We ran LDA on neutral interstitial nitrogen (N(i)) in VNi3Se4 [P-43m] (32-atom supercell, referenced to the pure elements) (remark: doubtful: it includes the strain energy of another functional's geometry) and found that its ΔEf is 0.43 eV.
When the (010) face of ordered Sn0.4Ge0.6Te [Cm] (6.4 Å thick film) is calculated with PBEsol, the average distance from each atom to its closest neighbor is 2.737 Å, the geometric slab thickness excluding atomic radii is 4.294 Å and the shortest nearest-neighbor distance is 2.561 Å.
We ran HSEsol on Be6Hg2Mg3ZnTe12 [Cm] and found that its reciprocal of the direction-averaged inverse hole effective mass is 0.422 m₀.
We ran r2SCAN on Ir substituting for Ni (site 2 of 7) in PdNi7Ge4 [Pm] (1 in 14) and found that its a is 5.189 Å, its lattice parameter b is 3.820 Å, its lattice parameter c is 7.408 Å, its average distance from the impurity site to the 13 nearest atoms is 2.655 Å and its ΔV/V (per-atom volumes) is 1.718 %.